Calculated properties

## tetragonal HfNi6Ga [P4/mmm]
r²SCAN results
bulk resistivity times mean free path along the axis where the product is largest: 19.9 ×10⁻¹⁶ Ω m²
current spin polarization: 8 %

## hexagonal V4ZnC2Sb [P-6m2]
r²SCAN results
bulk resistivity times mean free path along the axis where the product is largest: 39.5 ×10⁻¹⁶ Ω m²

## tetragonal BaCr2As2 [I4/mmm]
r²SCAN results
bulk resistivity times mean free path along the axis where the product is largest: 61.7 ×10⁻¹⁶ Ω m²

## VNi7Sb2As2 [I4/mmm]
r²SCAN results
bulk resistivity times mean free path along the axis where the product is largest: 85.5 ×10⁻¹⁶ Ω m²
current spin polarization: -10 %

## orthorhombic Cr3PtB3 [Cmcm]
r²SCAN results
bulk resistivity times mean free path along the axis where the product is largest: 80.5 ×10⁻¹⁶ Ω m²

## hexagonal Mg4Ir2GaSi [P-6m2]
r²SCAN results
bulk resistivity times mean free path along the axis where the product is largest: 29.1 ×10⁻¹⁶ Ω m²

## tetragonal Ti2CrAg [P4/mmm]
r²SCAN results
bulk resistivity times mean free path along the axis where the product is largest: 20.4 ×10⁻¹⁶ Ω m²
current spin polarization: 2 %

## monoclinic Y2ScGa2 [C2/m]
r²SCAN results
bulk resistivity times mean free path along the axis where the product is largest: 55.2 ×10⁻¹⁶ Ω m²
current spin polarization: 31 %